{"compound": "MgBeF4", "space_group": "Cmcm", "method": "r2SCAN", "D_calc [g cm⁻³]": 2.70, "cohesive energy [eV atom⁻¹]": 5.12}